Simulation summary

formula	case	functional	remark	result
α-cristobalite SiO2(101) surface with 4.9 single silanol groups per nm²	band of the O-H stretch of weakly hydrogen-bonded OH bonded to Si (the higher in wavenumber of 2 such; one mode per cell) at the reacting site before the step O-HfI3* + H2O → O-HfI2(OH)* + HI (earlier: HfI4 binds at O-H and loses I as HI), 1.6 nm² cell	DFT-PBEsol	such values missed their lab check in r2SCAN+rVV10	harm. freq. 3620 1/cm
β-phase Si3N4 (0001) surface with areal densities of 6.0 NH2/nm² and 6.0 NH/nm²	band of the free N-H stretch of weakly hydrogen-bonded NH2 bonded to Si (one mode per cell) at the reacting site before the step N-HfCl2(NH2)* + NH3 → N-HfCl(NH2)2* + HCl (earlier: HfCl4 binds at N-H and loses Cl as HCl, then NH3 replaces the grafted group's Cl with NH2, releasing HCl), 1.5 nm² cell	DFT-PBEsol	such values missed their lab check in r2SCAN+rVV10	harm. freq. 3472 1/cm
clean monoclinic HfO2(-111) surface	band of the rock of CH3 bonded to N (mixed with the antisymmetric N-C stretch of CH3 bonded to N; the 3rd highest in wavenumber of 3 such; 5 modes per cell) at the reacting site after the step SiMe2(NMe2)2 → SiMe2(NMe2)* + NMe2*, 1.3 nm² cell	r2SCAN+rVV10	such values missed their lab check in r2SCAN+rVV10; the product may have lower forms	harmonic band position averaged over modes with intensities as weights 1121 1/cm; harmonic frequency with H replaced by D 908 1/cm
pristine Ru(0001)	band of the antisymmetric C-H stretch of CH2 bonded to C and three Ru (one mode per cell) at the reacting site before the step Et* → CH2=CH2* + H* (earlier: Et is adsorbed alone), 1.0 nm² cell	r2SCAN+rVV10	such values missed their lab check in r2SCAN+rVV10	harm. freq. 2424 1/cm; harmonic frequency with H replaced by D 1789 1/cm